Computed values

compound  system  functional  remark  result
the reaction Ru(hfac)2(CO)2* + O* → Ru(hfac)2(CO)* + CO2* on Ru(0001)  hfac: hexafluoroacetylacetonate  harmonic transition-state theory on r²SCAN+rVV10//rev-vdW-DF2  the same calculation in rev-vdW-DF2 missed its lab check on barriers; a lower path, on which other bonds change too, may exist  log10 of the forward rate constant in s⁻¹ (200 °C, per site at unit coverages) -10.9; log10 of the forward rate constant in s⁻¹ (300 °C, per site at unit coverages) -6.6; log10 of the forward rate constant in s⁻¹ (400 °C, per site at unit coverages) -3.7; log10 of the backward rate constant in s⁻¹ (300 °C, per site at unit coverages) -9.5
reaction Si3H8* → SiH3SiH2SiH2* + H* on Si-terminated tetragonal MoSi2(112) precovered with 4.0 N(CH3)2 per nm²  A = 1.24 nm²  harmonic transition-state theory on r²SCAN+rVV10//rev-vdW-DF2  the same calculation in rev-vdW-DF2 missed its lab check on clean surfaces' barriers  log10 of the forward rate constant in s⁻¹ (200 °C) 4.0; log10 of the forward rate constant in s⁻¹ (300 °C) 5.5; log10 of the forward rate constant in s⁻¹ (400 °C) 6.5; log10 of the backward rate constant in s⁻¹ (300 °C, per site at unit coverages) 2.1; log10 of the reaction probability per collision from the gas (300 °C, if the layer doesn't block it) -7.6
SiH(CH3)3(ads) → Si(CH3)3(ads) + H(ads) on Mo(110) at a Si precoverage of 10.7 nm⁻²  A = 1.12 nm²  harmonic transition-state theory on RPBE//rev-vdW-DF2  may be too fast, as any rise to the separated fragments isn't counted; the reactant is unbound in this method, so this means little  log10 of the forward rate constant in s⁻¹ (200 °C) 9.7; log10 of the forward rate constant in s⁻¹ (300 °C) 10.1; log10 of the forward rate constant in s⁻¹ (400 °C) 10.4
the reaction ZrCp2Cl2* → ZrCp2Cl* + Cl* on Si-terminated ZrSi2(021) (axes c < a < b)  -  harmonic transition-state theory on RPBE//rev-vdW-DF2  DFT didn't follow the whole path; the reactant is unbound in this method, so this means little  log10 of the forward rate constant in s⁻¹ (200 °C) 7.9; log10 of the forward rate constant in s⁻¹ (300 °C) 8.7; log10 of the forward rate constant in s⁻¹ (400 °C) 9.3
reaction SiO* → O* + Si* on Si-terminated Mo3Si(110) precovered with 17.7 Si per nm²  A = 1.35 nm²  harmonic transition-state theory on rev-vdW-DF2  this method missed its lab check on clean surfaces' barriers; the surface itself rearranges; the barrier may be too high, as the path starts above the reactants' lowest state; the search may have missed a lower arrangement of the layer  log10 of the forward rate constant in s⁻¹ (200 °C) 3.8; log10 of the forward rate constant in s⁻¹ (300 °C) 5.4; log10 of the forward rate constant in s⁻¹ (400 °C) 6.5; log10 of the backward rate constant in s⁻¹ (300 °C, per site at unit coverages) 3.8
the reaction Al(N(CH3)2)F* → AlF* + N(CH3)2* on Al-terminated D023-ZrAl3(110)  -  harmonic transition-state theory on rev-vdW-DF2  this method missed its lab check on barriers  log10 of the forward rate constant in s⁻¹ (200 °C) 4.4; log10 of the forward rate constant in s⁻¹ (300 °C) 6.0; log10 of the forward rate constant in s⁻¹ (400 °C) 7.1; log10 of the backward rate constant in s⁻¹ (300 °C, per site at unit coverages) 7.0
reaction Ta(HN(CH3)2)(N(CH3)2)3N* → Ta(N(CH3)2)3N* + HN(CH3)2* on N-terminated ε-TaN(10-11)  -  harmonic transition-state theory on r²SCAN+rVV10//rev-vdW-DF2  the same calculation in rev-vdW-DF2 missed its lab check on barriers  log10 of the forward rate constant in s⁻¹ (200 °C) 11.6; log10 of the forward rate constant in s⁻¹ (300 °C) 12.0; log10 of the forward rate constant in s⁻¹ (400 °C) 12.3; log10 of the backward rate constant in s⁻¹ (300 °C, per site at unit coverages) -5.5
Rh(hfac)(CO)2* → Rh(CF3C(O)CC(CF3)O)(CO)2* + H* on Rh(111) at 2.5 CH3 per nm² precoverage  1.57 nm² cell, hfac: hexafluoroacetylacetonate  harmonic transition-state theory on RPBE//rev-vdW-DF2  the search may have missed a lower arrangement of the layer; may be too fast, as any rise to the separated fragments isn't counted  log10 of the forward rate constant in s⁻¹ (200 °C) 3.5; log10 of the forward rate constant in s⁻¹ (300 °C) 5.3; log10 of the forward rate constant in s⁻¹ (400 °C) 6.5; log10 of the reaction probability per collision from the gas (300 °C, if the layer doesn't block it) -10.6
reaction cyclo[C(CC)CCHCHCH]* → CCHCHCHCCC* on Al/Ru-terminated RuAl(110)  -  harmonic transition-state theory on optB88-vdW//rev-vdW-DF2  the same calculation in rev-vdW-DF2 missed its lab check on barriers  log10 of the forward rate constant in s⁻¹ (200 °C) 5.0; log10 of the forward rate constant in s⁻¹ (300 °C) 6.6; log10 of the forward rate constant in s⁻¹ (400 °C) 7.7; log10 of the backward rate constant in s⁻¹ (300 °C) 5.1
the reaction Ir(CH2CHCH2)3* → Ir(CH2CHCH2)2* + CH2CHCH2* on Ir(100)  -  harmonic transition-state theory on RPBE//rev-vdW-DF2  -  log10 of the forward rate constant in s⁻¹ (200 °C) 7.9; log10 of the forward rate constant in s⁻¹ (300 °C) 8.8; log10 of the forward rate constant in s⁻¹ (400 °C) 9.4; log10 of the backward rate constant in s⁻¹ (300 °C, per site at unit coverages) -19.1; log10 of the reaction probability per collision from the gas (300 °C) -7.4
reaction cyclo[CH(SiH)CHCHCHCH]* → (Cp)* + SiH* on Co/Si-terminated CoSi2(110)  -  harmonic transition-state theory on RPBE//rev-vdW-DF2  -  log10 of the forward rate constant in s⁻¹ (200 °C) 9.6; log10 of the forward rate constant in s⁻¹ (300 °C) 10.4; log10 of the forward rate constant in s⁻¹ (400 °C) 11.0; log10 of the backward rate constant in s⁻¹ (300 °C, per site at unit coverages) 4.5
the reaction SiH2I2* → SiHI2* + H* on Co/Si-terminated CoSi(100) precovered with 3.4 CH2CHCH2 per nm²  1.17 nm² cell  harmonic transition-state theory on rev-vdW-DF2  this method missed its lab check on clean surfaces' barriers; the layer rearranges into a higher form than its reference, and a lower one may exist; it may split as it lands  log10 of the forward rate constant in s⁻¹ (200 °C) 13.0; log10 of the forward rate constant in s⁻¹ (300 °C) 13.1; log10 of the forward rate constant in s⁻¹ (400 °C) 13.1
reaction Hf(cyclo[CCHCHCHCH])CpCl* → HfCpCl* + cyclo[CCHCHCHCH]* on Hf/N-terminated HfN(100)  -  harmonic transition-state theory on r²SCAN+rVV10//rev-vdW-DF2  the same calculation in rev-vdW-DF2 missed its lab check on barriers  log10 of the forward rate constant in s⁻¹ (200 °C) 0.3; log10 of the forward rate constant in s⁻¹ (300 °C) 2.4; log10 of the forward rate constant in s⁻¹ (400 °C) 3.9; log10 of the backward rate constant in s⁻¹ (300 °C, per site at unit coverages) 7.9
reaction Hf(CH3)2Cp2* + H* → Hf(CH3)Cp2* + CH4* on Si-terminated HfSi(210) (axes b < c < a)  -  harmonic transition-state theory on rev-vdW-DF2  this method missed its lab check on barriers; the saddle is only one stage's, and another may be higher; DFT didn't follow the whole path  log10 of the forward rate constant in s⁻¹ (200 °C, per site at unit coverages) -2.6; log10 of the forward rate constant in s⁻¹ (300 °C, per site at unit coverages) 0.2; log10 of the forward rate constant in s⁻¹ (400 °C, per site at unit coverages) 2.1; log10 of the backward rate constant in s⁻¹ (300 °C, per site at unit coverages) -7.8
reaction H2* → 2 H* on Si-terminated PtSi(011) (axes b < a < c) precovered with 6.3 Cl per nm²  A = 1.58 nm²  harmonic transition-state theory on r²SCAN+rVV10//rev-vdW-DF2  the same calculation in rev-vdW-DF2 missed its lab check on clean surfaces' barriers; the surface itself rearranges  log10 of the forward rate constant in s⁻¹ (200 °C) 3.8; log10 of the forward rate constant in s⁻¹ (300 °C) 4.7; log10 of the forward rate constant in s⁻¹ (400 °C) 5.3; log10 of the backward rate constant in s⁻¹ (300 °C, per site at unit coverages) 7.1; log10 of the reaction probability per collision from the gas (300 °C, if the layer doesn't block it) -6.6
SiH2N(CH3)2* dissociation to N(CH3)2* and SiH2* on the mixed Ni/Si termination of NiSi(010) (b < a < c setting)  -  harmonic transition-state theory on RPBE//rev-vdW-DF2  -  log10 of the forward rate constant in s⁻¹ (200 °C) 11.3; log10 of the forward rate constant in s⁻¹ (300 °C) 11.6; log10 of the forward rate constant in s⁻¹ (400 °C) 11.8; log10 of the backward rate constant in s⁻¹ (300 °C, per site at unit coverages) 10.0
the reaction Al(N(CH3)2)(EtCp)* → Al(EtCp)* + N(CH3)2* on Al-terminated NiAl(100)  -  harmonic transition-state theory on rev-vdW-DF2  this method missed its lab check on barriers; an adsorbate's ring lies on the surface, and has nearly left its metal  log10 of the forward rate constant in s⁻¹ (200 °C) 2.5; log10 of the forward rate constant in s⁻¹ (300 °C) 4.5; log10 of the forward rate constant in s⁻¹ (400 °C) 5.8; log10 of the backward rate constant in s⁻¹ (300 °C, per site at unit coverages) 5.2
the reaction CH3CCHCCH2* → CH3CCHCCH* + H* on Al-terminated Ni2Al3(10-11)  -  harmonic transition-state theory on RPBE//rev-vdW-DF2  -  log10 of the forward rate constant in s⁻¹ (200 °C) 1.6; log10 of the forward rate constant in s⁻¹ (300 °C) 3.7; log10 of the forward rate constant in s⁻¹ (400 °C) 5.2; log10 of the backward rate constant in s⁻¹ (300 °C, per site at unit coverages) 2.3
cyclo[CH2CH2CHCHCH2CHCHCH]* + O* → cyclo[CCHCH2CH2CHCHCH2CH]* + OH* on Pt(111)  -  harmonic transition-state theory on RPBE//rev-vdW-DF2  -  log10 of the forward rate constant in s⁻¹ (200 °C, per site at unit coverages) -2.7; log10 of the forward rate constant in s⁻¹ (300 °C, per site at unit coverages) 0.1; log10 of the forward rate constant in s⁻¹ (400 °C, per site at unit coverages) 2.1; log10 of the backward rate constant in s⁻¹ (300 °C, per site at unit coverages) -0.1
reaction Cu(P(CH3)3)(Cp)* → Cu(cyclo[CCHCHCHCH])(P(CH3)3)* + H* on Al-terminated θ-CuAl2(001) precovered with 16.4 H per nm²  A = 1.83 nm²  harmonic transition-state theory on RPBE//rev-vdW-DF2  the surface itself rearranges; the layer rearranges into a higher form than its reference, and a lower one may exist; may include a further rebuilding of the surface; may be too fast, as any rise to the separated fragments isn't counted; the reactant is unbound in this method, so this means little  log10 of the forward rate constant in s⁻¹ (200 °C) -0.7; log10 of the forward rate constant in s⁻¹ (300 °C) 1.9; log10 of the forward rate constant in s⁻¹ (400 °C) 3.7
the reaction AlH(CH3)2* → AlH(CH3)* + CH3* on Al/Rh-terminated RhAl(110) precovered with 11.9 F per nm²  1.01 nm² cell  harmonic transition-state theory on RPBE//rev-vdW-DF2  the surface itself rearranges; an adsorbed state may be short-lived; it may split as it lands; the layer has a lower arrangement that the search missed; may include a further rebuilding of the surface; may be too fast, as any rise to the separated fragments isn't counted  log10 of the forward rate constant in s⁻¹ (200 °C) 11.3; log10 of the forward rate constant in s⁻¹ (300 °C) 11.6; log10 of the forward rate constant in s⁻¹ (400 °C) 11.8
reaction Cu(hfac)* → Cu(CF3C(O)CC(CF3)O)* + H* on Al/Cu-terminated η2-CuAl(001) (axes b < c < a)  hfac: hexafluoroacetylacetonate  harmonic transition-state theory on optB88-vdW//rev-vdW-DF2  the same calculation in rev-vdW-DF2 missed its lab check on barriers; the barrier may be too low, as DFT didn't follow the whole path; a much lower path may exist  log10 of the forward rate constant in s⁻¹ (200 °C) -3.5; log10 of the forward rate constant in s⁻¹ (300 °C) -0.5; log10 of the forward rate constant in s⁻¹ (400 °C) 1.7; log10 of the backward rate constant in s⁻¹ (300 °C, per site at unit coverages) 5.9